Relaxed structures from a DFT study of the reaction O-H* + BH3 → O-BH2* + H2 (first ligand exchange) on α-cristobalite SiO2(101) with 4.9 single silanols per nm²

They can include metastable forms, forms that only their symmetry keeps from distorting, and reference structures, such as a clean host or a free molecule. Many lattices were held, and may come from another functional. Learned potentials proposed many of the starting structures, and made any amorphous part.

A slab (1 B, 19 H, 64 O and 32 Si atoms), relaxed in r2SCAN+rVV10 with the first 40 atoms held:
116
Lattice="12.8567 0 0 -2.0524 12.6918 0 0 0 22.5" pbc="T T F"
H 7.08 2.814 6
H 3.353 5.987 6
H -0.375 9.16 6
H 8.755 12.333 6
H 1.73 0.184 6.474
H 10.859 3.357 6.474
H 7.132 6.53 6.474
H 3.405 9.703 6.474
O 5.86 1.102 7.332
O 2.133 4.275 7.332
O 11.262 7.448 7.332
O 7.535 10.621 7.332
Si 6.589 2.542 7.355
Si 2.862 5.715 7.355
Si -0.866 8.888 7.355
Si 8.264 12.061 7.355
Si 2.254 0.294 7.843
O 9.266 0.518 7.774
Si 11.383 3.467 7.843
O 5.539 3.691 7.774
Si 7.656 6.64 7.843
O 1.812 6.864 7.774
Si 3.929 9.813 7.843
O 10.942 10.037 7.774
O 0 2.816 7.898
O 9.129 5.989 7.898
O 5.402 9.162 7.898
O 1.675 12.335 7.898
Si 5.232 0.017 8.345
O 2.383 1.84 8.29
Si 1.505 3.19 8.345
O 11.512 5.013 8.29
Si 10.634 6.363 8.345
O 7.785 8.186 8.29
Si 6.907 9.536 8.345
O 4.058 11.358 8.29
O 7.806 2.577 8.414
O 4.078 5.75 8.414
O 0.351 8.923 8.414
O 9.48 12.096 8.414
Si 1.649 8.06 8.842
Si 9.108 1.72 8.855
O 10.409 2.676 8.865
Si 5.379 4.892 8.855
O 6.679 5.85 8.863
O 2.947 9.023 8.868
Si 10.785 11.237 8.858
O -0.773 12.197 8.864
O 5.201 0.662 9.827
O 1.521 3.872 9.8
O 10.658 7.025 9.815
O 6.9 10.189 9.823
O 1.44 7.415 10.306
O 8.935 1.152 10.361
O 5.205 4.309 10.351
O 10.66 10.648 10.362
Si 0.855 3.668 11.248
O 9.176 5.414 11.246
Si 4.581 0.521 11.306
O 0.098 2.237 11.254
Si 9.978 6.821 11.259
O 5.438 8.591 11.301
Si 6.248 9.99 11.285
O 1.723 11.802 11.399
O -0.184 4.866 11.562
O 8.983 8.051 11.575
O 5.244 11.218 11.616
O 3.58 1.733 11.657
Si 1.947 7.657 11.82
Si 9.432 1.413 11.885
Si 5.688 4.574 11.879
Si -1.765 10.913 11.907
O 10.9 0.809 12.149
O 7.15 3.947 12.15
O 3.41 7.043 12.067
O 2.089 9.255 12.052
O 9.542 2.987 12.218
O 5.833 6.151 12.182
O -1.643 12.489 12.2
O 2.033 3.767 12.345
O -0.296 10.306 12.26
O 5.797 0.556 12.367
Si 12.453 1.179 12.383
Si 8.693 4.351 12.377
O 11.138 6.845 12.389
Si 4.936 7.479 12.376
O 7.43 10.023 12.386
Si 1.273 10.595 12.359
Si -0.4 5.972 12.73
Si 8.746 9.153 12.744
Si 5.048 12.364 12.739
Si 3.324 2.891 12.778
O 0.881 6.962 12.817
O 10.017 10.153 12.842
O 8.381 0.649 12.859
O 4.623 3.852 12.857
O 8.931 5.01 13.847
O -0.156 1.827 13.852
O 5.027 8.06 13.882
O 1.778 10.948 13.921
O -0.753 5.249 14.143
H 2.736 10.839 14.085
O 4.727 11.578 14.137
H 0.76 1.815 14.173
O 2.892 2.278 14.207
H 9.84 4.975 14.178
H 5.9 8.267 14.236
O 8.399 8.427 14.154
H 8.774 7.557 14.33
H -0.289 4.436 14.374
H 3.285 1.447 14.54
H 0.07 12.291 14.495
B 1.106 11.954 15.011
H 4.793 12.069 14.961
H 3.985 0.156 15.122
H 0.991 11.321 16.023

A slab (1 B, 19 H, 64 O and 32 Si atoms), relaxed in r2SCAN+rVV10 with the first 40 atoms held:
116
Lattice="12.8567 0 0 -2.0524 12.6918 0 0 0 22.5" pbc="T T F"
H 7.08 2.814 6
H 3.353 5.987 6
H -0.375 9.16 6
H 8.755 12.333 6
H 1.73 0.184 6.474
H 10.859 3.357 6.474
H 7.132 6.53 6.474
H 3.405 9.703 6.474
O 5.86 1.102 7.332
O 2.133 4.275 7.332
O 11.262 7.448 7.332
O 7.535 10.621 7.332
Si 6.589 2.542 7.355
Si 2.862 5.715 7.355
Si -0.866 8.888 7.355
Si 8.264 12.061 7.355
Si 2.254 0.294 7.843
O 9.266 0.518 7.774
Si 11.383 3.467 7.843
O 5.539 3.691 7.774
Si 7.656 6.64 7.843
O 1.812 6.864 7.774
Si 3.929 9.813 7.843
O 10.942 10.037 7.774
O 0 2.816 7.898
O 9.129 5.989 7.898
O 5.402 9.162 7.898
O 1.675 12.335 7.898
Si 5.232 0.017 8.345
O 2.383 1.84 8.29
Si 1.505 3.19 8.345
O 11.512 5.013 8.29
Si 10.634 6.363 8.345
O 7.785 8.186 8.29
Si 6.907 9.536 8.345
O 4.058 11.358 8.29
O 7.806 2.577 8.414
O 4.078 5.75 8.414
O 0.351 8.923 8.414
O 9.48 12.096 8.414
Si 9.107 1.719 8.855
O 10.409 2.676 8.865
Si 5.379 4.893 8.853
O 6.681 5.849 8.865
Si 1.651 8.064 8.854
O 2.952 9.022 8.866
Si 10.777 11.238 8.851
O -0.773 12.19 8.867
O 5.242 0.649 9.831
O 1.53 3.826 9.827
O 10.663 7.01 9.82
O 6.928 10.184 9.821
O 10.553 10.661 10.343
O 8.922 1.151 10.356
O 5.195 4.326 10.356
O 1.461 7.486 10.352
O 0.083 2.15 11.241
O 9.208 5.336 11.222
O 5.458 8.524 11.221
Si 4.587 0.419 11.286
Si 0.858 3.574 11.267
Si 9.987 6.757 11.257
Si 6.252 9.937 11.26
O 1.726 11.702 11.266
O 3.585 1.639 11.627
O -0.167 4.779 11.596
O 8.961 7.958 11.588
O 5.239 11.145 11.603
Si 9.395 1.361 11.893
Si 5.674 4.55 11.888
Si 1.929 7.691 11.89
Si 11.039 10.853 11.875
O 10.866 0.75 12.143
O 7.142 3.937 12.147
O 3.405 7.096 12.141
O -0.346 10.221 12.072
O 9.517 2.928 12.271
O 5.79 6.117 12.26
O 2.032 9.259 12.269
Si 1.186 10.626 12.349
O -1.678 12.414 12.265
O 5.751 0.424 12.406
Si 12.417 1.112 12.382
O 2.013 3.603 12.399
Si 8.692 4.31 12.376
O 11.146 6.777 12.387
Si 4.95 7.491 12.371
O 7.412 9.944 12.387
Si -0.396 5.904 12.742
Si 8.726 9.072 12.743
O 8.337 0.583 12.834
Si 3.352 2.773 12.765
O 4.621 3.773 12.84
O 0.88 6.895 12.833
O 9.999 10.067 12.835
Si 5.026 12.26 12.764
O -0.199 1.793 13.844
O 8.927 5.016 13.828
O 5.175 8.195 13.825
O 1.37 11.337 13.805
H 0.701 1.722 14.194
O 3.006 2.104 14.207
H 9.832 4.966 14.17
O -0.757 5.185 14.159
H 6.081 8.162 14.168
O 8.373 8.338 14.153
O 4.759 11.545 14.197
H -0.357 4.327 14.341
H 8.718 7.447 14.29
H 4.938 10.6 14.272
H 3.644 1.5 14.603
B 2.065 11.052 14.935
H 6.079 2.154 14.955
H 2.541 9.965 15.097
H 6.1 1.481 15.279
H 2.117 11.904 15.776

A slab (1 B, 19 H, 64 O and 32 Si atoms), relaxed in r2SCAN+rVV10 with the first 40 atoms held:
116
Lattice="12.8567 0 0 -2.0524 12.6918 0 0 0 22.5" pbc="T T F"
H 7.08 2.814 6
H 3.353 5.987 6
H -0.375 9.16 6
H 8.755 12.333 6
H 1.73 0.184 6.474
H 10.859 3.357 6.474
H 7.132 6.53 6.474
H 3.405 9.703 6.474
O 5.86 1.102 7.332
O 2.133 4.275 7.332
O 11.262 7.448 7.332
O 7.535 10.621 7.332
Si 6.589 2.542 7.355
Si 2.862 5.715 7.355
Si -0.866 8.888 7.355
Si 8.264 12.061 7.355
Si 2.254 0.295 7.843
O 9.267 0.518 7.774
Si 11.383 3.467 7.843
O 5.539 3.691 7.774
Si 7.656 6.64 7.843
O 1.812 6.864 7.774
Si 3.929 9.813 7.843
O 10.941 10.037 7.774
O 0 2.816 7.898
O 9.129 5.989 7.898
O 5.402 9.162 7.898
O 1.675 12.335 7.898
Si 5.232 0.017 8.345
O 2.383 1.84 8.29
Si 1.505 3.19 8.345
O 11.512 5.013 8.29
Si 10.634 6.363 8.345
O 7.785 8.186 8.29
Si 6.907 9.536 8.345
O 4.058 11.358 8.29
O 7.806 2.577 8.414
O 4.078 5.75 8.414
O 0.351 8.923 8.414
O 9.481 12.096 8.414
Si 9.107 1.719 8.854
O 10.409 2.675 8.866
Si 5.379 4.895 8.857
O 6.683 5.848 8.865
Si 1.65 8.067 8.857
O 2.956 9.019 8.865
Si 10.775 11.236 8.852
O -0.774 12.188 8.867
O 5.248 0.631 9.84
O 1.53 3.821 9.828
O 10.661 7.003 9.823
O 6.96 10.182 9.817
O 10.526 10.657 10.337
O 8.917 1.151 10.358
O 5.188 4.354 10.369
O 1.453 7.517 10.365
O 0.09 2.134 11.238
O 9.225 5.307 11.224
O 5.494 8.475 11.176
Si 6.28 9.89 11.238
O 1.717 11.659 11.245
Si 4.57 0.371 11.281
Si 0.864 3.559 11.271
Si 9.993 6.735 11.262
O 3.592 1.602 11.636
O -0.161 4.762 11.605
O 8.955 7.926 11.598
O 5.239 11.086 11.564
Si 9.397 1.347 11.896
Si 5.655 4.547 11.911
Si 1.915 7.713 11.907
Si 11.032 10.832 11.866
O -0.358 10.19 12.017
O 10.868 0.744 12.143
O 7.133 3.948 12.145
O 3.401 7.122 12.129
O 9.484 2.903 12.308
O 5.759 6.108 12.338
O 2.021 9.269 12.336
O -1.684 12.392 12.262
O 5.742 0.344 12.408
Si 12.424 1.096 12.381
O 2.023 3.583 12.398
Si 8.684 4.303 12.386
O 11.152 6.762 12.388
Si 4.944 7.498 12.358
O 7.413 9.917 12.387
Si 1.15 10.634 12.383
Si -0.39 5.889 12.75
Si 5.04 12.217 12.692
O 8.341 0.526 12.822
Si 3.348 2.733 12.775
O 4.614 3.739 12.845
O 0.883 6.884 12.837
Si 8.73 9.045 12.752
O 9.997 10.045 12.832
O -0.194 1.783 13.839
O 8.917 5.024 13.83
O 5.17 8.311 13.768
O 1.208 11.373 13.815
H 4.966 10.371 14.044
O 4.843 11.34 14.101
H 0.704 1.712 14.195
O 2.996 2.046 14.203
H 9.817 4.967 14.185
O -0.754 5.172 14.165
H 6.045 8.201 14.172
O 8.365 8.318 14.161
H -0.368 4.305 14.342
H 8.7 7.424 14.303
H 1.944 11.228 14.442
H 3.5 1.27 14.478
H 5.655 0.209 15.177
B 3.981 11.786 15.442
H 3.1 10.945 15.499
H 4.746 11.708 16.359

A slab (1 B, 19 H, 64 O and 32 Si atoms), relaxed in r2SCAN+rVV10 with the first 40 atoms held:
116
Lattice="12.8567 0 0 -2.0524 12.6918 0 0 0 22.5" pbc="T T F"
H 7.08 2.814 6
H 3.353 5.987 6
H -0.375 9.16 6
H 8.755 12.333 6
H 1.73 0.184 6.474
H 10.859 3.357 6.474
H 7.132 6.53 6.474
H 3.405 9.703 6.474
O 5.86 1.102 7.332
O 2.133 4.275 7.332
O 11.262 7.448 7.332
O 7.535 10.621 7.332
Si 6.589 2.542 7.355
Si 2.862 5.715 7.355
Si -0.866 8.888 7.355
Si 8.264 12.061 7.355
Si 2.254 0.295 7.843
O 9.267 0.518 7.774
Si 11.383 3.467 7.843
O 5.539 3.691 7.774
Si 7.656 6.64 7.843
O 1.812 6.864 7.774
Si 3.929 9.813 7.843
O 10.941 10.037 7.774
O 0 2.816 7.898
O 9.129 5.989 7.898
O 5.402 9.162 7.898
O 1.675 12.335 7.898
Si 5.232 0.017 8.345
O 2.383 1.84 8.29
Si 1.505 3.19 8.345
O 11.512 5.013 8.29
Si 10.634 6.363 8.345
O 7.785 8.186 8.29
Si 6.907 9.536 8.345
O 4.058 11.358 8.29
O 7.806 2.577 8.414
O 4.078 5.75 8.414
O 0.351 8.923 8.414
O 9.481 12.096 8.414
Si 10.777 11.238 8.85
Si 9.107 1.72 8.855
O 10.409 2.675 8.866
Si 5.378 4.895 8.859
O 6.683 5.847 8.866
Si 1.645 8.066 8.853
O 2.957 9.013 8.868
O -0.773 12.189 8.866
O 5.26 0.626 9.843
O 1.543 3.829 9.823
O 10.661 7.004 9.822
O 6.974 10.148 9.833
O 10.536 10.663 10.335
O 8.92 1.156 10.361
O 5.183 4.368 10.378
O 1.402 7.511 10.35
O 0.109 2.122 11.209
O 9.224 5.308 11.218
O 5.497 8.474 11.234
O 1.769 11.618 11.244
Si 4.598 0.342 11.287
Si 0.878 3.547 11.261
Si 9.999 6.734 11.263
Si 6.322 9.871 11.272
O 3.601 1.557 11.65
O -0.157 4.738 11.602
O 8.969 7.924 11.615
O 5.295 11.085 11.578
Si 9.413 1.357 11.894
Si 5.647 4.539 11.924
Si 1.895 7.674 11.882
Si 11.055 10.842 11.858
O 3.375 7.039 12.02
O -0.336 10.191 11.999
O 10.885 0.753 12.131
O 7.132 3.953 12.139
O 9.492 2.914 12.307
Si 4.889 7.472 12.35
O 2.029 9.221 12.337
O -1.654 12.402 12.256
O 5.771 0.325 12.415
Si 12.443 1.099 12.365
O 2.038 3.56 12.387
Si 8.683 4.309 12.381
O 5.721 6.091 12.398
O 11.163 6.74 12.383
O 7.441 9.875 12.43
Si 1.177 10.601 12.376
Si 5.078 12.215 12.701
O 8.365 0.541 12.833
Si 3.352 2.699 12.775
O 4.62 3.701 12.85
Si -0.39 5.858 12.751
O 0.887 6.849 12.841
Si 8.786 9.031 12.794
O 10.02 10.075 12.828
O 5.015 8.338 13.74
O -0.178 1.806 13.814
O 8.895 5.036 13.825
O 1.24 11.339 13.81
H 5.071 10.373 14.041
O 4.902 11.334 14.111
H 0.719 1.733 14.176
O 2.988 2.017 14.204
H 9.795 5.012 14.183
O -0.75 5.13 14.161
O 8.625 8.32 14.232
H -0.418 4.233 14.296
H 8.604 7.356 14.254
H 1.978 11.181 14.431
H 3.448 1.206 14.452
H 4.876 7.894 14.582
H 5.624 0.108 15.213
B 3.999 11.696 15.443
H 3.155 10.813 15.455
H 4.749 11.619 16.374

A slab (1 B, 19 H, 64 O and 32 Si atoms), relaxed in r2SCAN+rVV10 with the first 40 atoms held:
116
Lattice="12.8567 0 0 -2.0524 12.6918 0 0 0 22.5" pbc="T T F"
H 7.08 2.814 6
H 3.353 5.987 6
H -0.375 9.16 6
H 8.755 12.333 6
H 1.73 0.184 6.474
H 10.859 3.357 6.474
H 7.132 6.53 6.474
H 3.405 9.703 6.474
O 5.86 1.102 7.332
O 2.133 4.275 7.332
O 11.262 7.448 7.332
O 7.535 10.621 7.332
Si 6.589 2.542 7.355
Si 2.862 5.715 7.355
Si -0.866 8.888 7.355
Si 8.264 12.061 7.355
Si 2.254 0.295 7.843
O 9.267 0.518 7.774
Si 11.383 3.467 7.843
O 5.539 3.691 7.774
Si 7.656 6.64 7.843
O 1.812 6.864 7.774
Si 3.929 9.813 7.843
O 10.941 10.037 7.774
O 0 2.816 7.898
O 9.129 5.989 7.898
O 5.402 9.162 7.898
O 1.675 12.335 7.898
Si 5.232 0.017 8.345
O 2.383 1.84 8.29
Si 1.505 3.19 8.345
O 11.512 5.013 8.29
Si 10.634 6.363 8.345
O 7.785 8.186 8.29
Si 6.907 9.536 8.345
O 4.058 11.358 8.29
O 7.806 2.577 8.414
O 4.078 5.75 8.414
O 0.351 8.923 8.414
O 9.481 12.096 8.414
Si 5.382 4.895 8.848
Si 1.652 8.065 8.848
Si 9.101 1.718 8.856
O 10.409 2.668 8.866
O 6.681 5.854 8.862
O 2.95 9.026 8.866
Si 10.78 11.236 8.853
O -0.774 12.193 8.867
O 5.211 0.666 9.825
O 1.527 3.802 9.84
O 10.662 7.011 9.821
O 6.945 10.2 9.812
O 5.216 4.325 10.346
O 1.47 7.47 10.339
O 10.609 10.629 10.344
O 8.863 1.152 10.352
O 9.248 5.325 11.245
O 5.436 8.568 11.194
Si 6.253 9.964 11.243
Si 4.569 0.497 11.291
O 0.024 2.224 11.315
Si 0.871 3.606 11.301
Si 9.999 6.76 11.266
O 1.7 11.779 11.327
O -0.116 4.853 11.596
O 8.961 7.955 11.595
O 5.245 11.182 11.562
O 3.584 1.714 11.654
Si 9.369 1.338 11.881
Si 5.699 4.594 11.87
Si 1.961 7.705 11.863
Si 11.046 10.863 11.887
O 10.837 0.696 12.043
O 7.156 3.958 12.142
O 3.43 7.105 12.128
O 5.852 6.172 12.19
O 2.084 9.294 12.165
O -0.33 10.264 12.176
O -1.698 12.435 12.211
O 9.509 2.897 12.279
Si 4.975 7.515 12.343
Si 1.216 10.629 12.342
O 5.761 0.486 12.378
Si 12.363 1.107 12.368
O 2.018 3.626 12.438
Si 8.71 4.297 12.388
O 11.162 6.814 12.391
O 7.405 9.954 12.379
Si -0.364 5.965 12.749
Si 8.72 9.081 12.738
Si 4.998 12.276 12.731
Si 3.392 2.844 12.823
O 4.612 3.903 12.826
O 0.901 6.975 12.839
O 9.993 10.079 12.828
O 8.341 0.549 12.859
O 8.952 4.989 13.844
O 5.204 8.208 13.801
O 12.552 1.727 13.859
O 1.529 11.172 13.896
H 2.465 11.312 14.145
O 4.556 11.505 14.103
H 9.853 4.929 14.193
O -0.715 5.257 14.171
H 6.105 8.15 14.153
O 8.354 8.365 14.153
O 3.346 2.231 14.304
H 8.75 7.505 14.339
H 4.957 10.645 14.285
H 1.985 0.048 14.365
H 0.11 1.152 14.51
H 2.896 1.388 14.481
H -0.18 4.506 14.45
B 0.448 11.813 14.971
H -0.343 10.935 15.185
H 1.136 12.145 15.895

A slab (1 B, 19 H, 64 O and 32 Si atoms), relaxed in r2SCAN+rVV10 with the first 40 atoms held:
116
Lattice="12.8567 0 0 -2.0524 12.6918 0 0 0 22.5" pbc="T T F"
H 7.08 2.814 6
H 3.353 5.987 6
H -0.375 9.16 6
H 8.755 12.333 6
H 1.73 0.184 6.474
H 10.859 3.357 6.474
H 7.132 6.53 6.474
H 3.405 9.703 6.474
O 5.86 1.102 7.332
O 2.133 4.275 7.332
O 11.262 7.448 7.332
O 7.535 10.621 7.332
Si 6.589 2.542 7.355
Si 2.862 5.715 7.355
Si -0.866 8.888 7.355
Si 8.264 12.061 7.355
Si 2.254 0.294 7.843
O 9.266 0.518 7.774
Si 11.383 3.467 7.843
O 5.539 3.691 7.774
Si 7.656 6.64 7.843
O 1.812 6.864 7.774
Si 3.929 9.813 7.843
O 10.942 10.037 7.774
O 0 2.816 7.898
O 9.129 5.989 7.898
O 5.402 9.162 7.898
O 1.675 12.335 7.898
Si 5.232 0.017 8.345
O 2.383 1.84 8.29
Si 1.505 3.19 8.345
O 11.512 5.013 8.29
Si 10.634 6.363 8.345
O 7.785 8.186 8.29
Si 6.907 9.536 8.345
O 4.058 11.358 8.29
O 7.806 2.577 8.414
O 4.078 5.75 8.414
O 0.351 8.923 8.414
O 9.48 12.096 8.414
Si 9.107 1.719 8.854
O 10.409 2.674 8.867
Si 5.38 4.896 8.856
O 6.683 5.849 8.865
Si 1.651 8.068 8.856
O 2.956 9.02 8.866
Si 10.775 11.237 8.851
O -0.774 12.188 8.868
O 5.244 0.632 9.839
O 1.53 3.82 9.831
O 10.66 7.006 9.823
O 6.958 10.19 9.814
O 10.524 10.652 10.333
O 8.918 1.144 10.356
O 5.196 4.353 10.369
O 1.459 7.511 10.362
O 9.235 5.311 11.232
O 5.499 8.483 11.173
Si 6.283 9.899 11.238
Si 4.575 0.386 11.287
O 0.094 2.139 11.252
Si 0.869 3.563 11.278
Si 9.998 6.74 11.265
O 1.724 11.673 11.274
O 3.603 1.621 11.642
O -0.151 4.769 11.614
O 8.96 7.929 11.61
O 5.241 11.091 11.572
Si 9.409 1.342 11.89
Si 5.672 4.554 11.907
Si 1.93 7.714 11.901
Si 11.042 10.828 11.857
O -0.349 10.179 11.998
O 10.878 0.732 12.132
O 7.146 3.947 12.145
O 3.414 7.119 12.124
O -1.667 12.389 12.246
O 9.5 2.899 12.293
O 5.78 6.116 12.324
O 2.038 9.271 12.319
O 5.758 0.37 12.403
Si 12.433 1.086 12.382
O 2.029 3.588 12.405
Si 8.698 4.297 12.387
O 11.163 6.772 12.387
Si 4.957 7.502 12.355
O 7.42 9.928 12.383
Si 1.153 10.626 12.388
Si 5.046 12.23 12.692
O 8.357 0.526 12.825
Si 3.361 2.751 12.782
O 4.625 3.759 12.846
Si -0.379 5.903 12.753
O 0.898 6.892 12.837
Si 8.736 9.058 12.753
O 10.008 10.05 12.831
O 8.935 4.998 13.839
O 5.182 8.307 13.768
O 1.175 11.322 13.84
O -0.195 1.747 13.85
H 4.959 10.401 14.063
O 4.829 11.369 14.109
H 0.694 1.657 14.221
O 3.024 2.078 14.219
H 9.839 4.949 14.183
O -0.75 5.203 14.175
H 6.06 8.202 14.167
O 8.36 8.352 14.17
H -0.304 4.381 14.408
H 8.745 7.489 14.362
H 1.931 11.226 14.451
H 3.608 1.391 14.561
H 5.549 0.207 15.125
B 3.945 11.821 15.436
H 3.119 10.932 15.529
H 4.716 11.835 16.352

A slab (16 H, 64 O and 32 Si atoms), relaxed in r2SCAN+rVV10 with the first 40 atoms held:
112
Lattice="12.8567 0 0 -2.0524 12.6918 0 0 0 22.5" pbc="T T F"
H 7.08 2.814 6
H 3.353 5.987 6
H -0.375 9.16 6
H 8.755 12.333 6
H 1.73 0.184 6.474
H 10.859 3.357 6.474
H 7.132 6.53 6.474
H 3.405 9.703 6.474
O 5.86 1.102 7.332
O 2.133 4.275 7.332
O 11.262 7.448 7.332
O 7.535 10.621 7.332
Si 6.589 2.542 7.355
Si 2.862 5.715 7.355
Si -0.866 8.888 7.355
Si 8.264 12.061 7.355
Si 2.254 0.294 7.843
O 9.266 0.518 7.774
Si 11.383 3.467 7.843
O 5.539 3.691 7.774
Si 7.656 6.64 7.843
O 1.812 6.864 7.774
Si 3.929 9.813 7.843
O 10.942 10.037 7.774
O 0 2.816 7.898
O 9.129 5.989 7.898
O 5.402 9.162 7.898
O 1.675 12.335 7.898
Si 5.232 0.017 8.345
O 2.383 1.84 8.29
Si 1.505 3.19 8.345
O 11.512 5.013 8.29
Si 10.634 6.363 8.345
O 7.785 8.186 8.29
Si 6.907 9.536 8.345
O 4.058 11.358 8.29
O 7.806 2.577 8.414
O 4.078 5.75 8.414
O 0.351 8.923 8.414
O 9.48 12.096 8.414
Si 9.105 1.719 8.855
O 10.408 2.674 8.866
Si 5.379 4.893 8.854
O 6.681 5.849 8.866
Si 1.651 8.066 8.854
O 2.954 9.021 8.866
Si 10.78 11.238 8.854
O -0.774 12.194 8.866
O 5.25 0.659 9.824
O 1.523 3.832 9.824
O 10.652 7.006 9.823
O 6.929 10.18 9.822
O 8.912 1.147 10.355
O 5.187 4.325 10.356
O 1.458 7.493 10.353
O 10.588 10.666 10.354
O 0.041 2.187 11.241
O 9.177 5.356 11.24
O 5.447 8.531 11.231
O 1.712 11.709 11.24
Si 4.564 0.428 11.262
Si 0.837 3.599 11.261
Si 9.968 6.771 11.261
Si 6.24 9.945 11.256
O 3.558 1.649 11.584
O -0.173 4.818 11.582
O 8.954 7.987 11.584
O 5.226 11.161 11.575
Si 9.368 1.366 11.896
Si 5.644 4.547 11.896
Si 1.917 7.717 11.892
Si 11.045 10.887 11.895
O 10.84 0.763 12.161
O 7.114 3.941 12.163
O 3.388 7.113 12.157
O -0.342 10.282 12.163
O 9.483 2.934 12.266
O 5.761 6.115 12.266
O 2.032 9.285 12.256
O -1.697 12.455 12.261
O 5.719 0.442 12.396
Si 12.388 1.146 12.384
O 1.991 3.62 12.396
Si 8.664 4.319 12.385
O 11.124 6.794 12.393
Si 4.936 7.497 12.38
O 7.393 9.965 12.392
Si 1.206 10.666 12.384
Si 3.319 2.76 12.742
Si -0.408 5.931 12.74
Si 8.717 9.101 12.74
Si 4.991 12.268 12.738
O 8.309 0.579 12.835
O 4.583 3.765 12.836
O 0.859 6.933 12.834
O 9.984 10.102 12.835
O -0.226 1.833 13.843
O 8.907 5.009 13.843
O 5.178 8.195 13.834
O 1.452 11.349 13.843
O 4.645 11.523 14.144
H 0.682 1.786 14.176
O 2.967 2.029 14.155
H 9.818 4.965 14.172
O -0.762 5.198 14.151
H 6.087 8.147 14.168
O 8.364 8.368 14.151
H 2.362 11.303 14.173
H 3.368 1.17 14.331
H -0.372 4.331 14.318
H 8.746 7.497 14.312
H 5.004 10.637 14.279

A slab (1 B, 17 H, 64 O and 32 Si atoms), relaxed in r2SCAN+rVV10 with the first 40 atoms held:
114
Lattice="12.8567 0 0 -2.0524 12.6918 0 0 0 22.5" pbc="T T F"
H 7.08 2.814 6
H 3.353 5.987 6
H -0.375 9.16 6
H 8.755 12.333 6
H 1.73 0.184 6.474
H 10.859 3.357 6.474
H 7.132 6.53 6.474
H 3.405 9.703 6.474
O 5.86 1.102 7.332
O 2.133 4.275 7.332
O 11.262 7.448 7.332
O 7.535 10.621 7.332
Si 6.589 2.542 7.355
Si 2.862 5.715 7.355
Si -0.866 8.888 7.355
Si 8.264 12.061 7.355
Si 2.254 0.294 7.843
O 9.266 0.518 7.774
Si 11.383 3.467 7.843
O 5.539 3.691 7.774
Si 7.656 6.64 7.843
O 1.812 6.864 7.774
Si 3.929 9.813 7.843
O 10.942 10.037 7.774
O 0 2.816 7.898
O 9.129 5.989 7.898
O 5.402 9.162 7.898
O 1.675 12.335 7.898
Si 5.232 0.017 8.345
O 2.383 1.84 8.29
Si 1.505 3.19 8.345
O 11.512 5.013 8.29
Si 10.634 6.363 8.345
O 7.785 8.186 8.29
Si 6.907 9.536 8.345
O 4.058 11.358 8.29
O 7.806 2.577 8.414
O 4.078 5.75 8.414
O 0.351 8.923 8.414
O 9.48 12.096 8.414
Si 9.107 1.719 8.854
O 10.409 2.675 8.866
Si 5.379 4.893 8.854
O 6.681 5.849 8.865
Si 1.651 8.065 8.854
O 2.953 9.022 8.866
Si 10.777 11.238 8.851
O -0.773 12.19 8.867
O 5.247 0.646 9.832
O 1.527 3.826 9.827
O 10.661 7.009 9.821
O 6.927 10.183 9.821
O 10.553 10.661 10.343
O 8.922 1.147 10.354
O 5.192 4.326 10.356
O 1.461 7.492 10.355
O 0.077 2.154 11.243
O 9.201 5.338 11.224
O 5.457 8.521 11.221
Si 4.585 0.415 11.283
Si 0.854 3.576 11.267
Si 9.982 6.758 11.257
Si 6.247 9.937 11.258
O 1.724 11.699 11.259
O 3.58 1.635 11.619
O -0.168 4.783 11.597
O 8.957 7.961 11.587
O 5.232 11.145 11.596
Si 9.39 1.36 11.892
Si 5.666 4.546 11.891
Si 1.926 7.695 11.894
Si 11.034 10.856 11.876
O 10.861 0.75 12.148
O 7.136 3.936 12.146
O 3.402 7.101 12.149
O -0.351 10.223 12.078
O 9.509 2.927 12.266
O 5.782 6.113 12.265
O 2.027 9.263 12.279
Si 1.182 10.63 12.348
O -1.682 12.417 12.264
O 5.742 0.422 12.411
Si 12.412 1.115 12.384
O 2.01 3.604 12.399
Si 8.685 4.309 12.376
O 11.141 6.779 12.387
Si 4.949 7.491 12.374
O 7.406 9.947 12.387
Si -0.4 5.907 12.743
Si 8.72 9.075 12.742
O 8.33 0.581 12.831
Si 3.345 2.764 12.76
O 4.612 3.765 12.838
O 0.875 6.899 12.834
O 9.994 10.07 12.836
Si 5.021 12.256 12.762
O -0.203 1.794 13.845
O 8.923 5.011 13.829
O 5.18 8.198 13.825
O 1.368 11.357 13.798
H 0.702 1.741 14.185
O 2.994 2.077 14.193
H 9.83 4.964 14.167
O -0.764 5.191 14.16
H 6.087 8.165 14.165
O 8.363 8.341 14.151
O 4.753 11.537 14.191
H 8.716 7.454 14.295
H 4.941 10.593 14.267
H -0.358 4.337 14.35
H 3.548 1.358 14.514
B 2.06 11.074 14.931
H 2.525 9.985 15.102
H 2.118 11.935 15.764
